Computed values

Crystal & Case & Functional & Remark & (+1/0) charge transition level above the a-InGaZnO₄ VBM [eV] \\
\hline
V_O near the a-SiO₂/a-InGaZnO₄ interface & 0.7 Å from interface 2 in a-InGaZnO₄, coordinated by 1 In, 1 Si and 1 Zn & TASK & one site in one model; a metastable level in HSE06; the glass itself may hold the carrier; the same calculation in HSE06 missed its lab check & 2.17 \\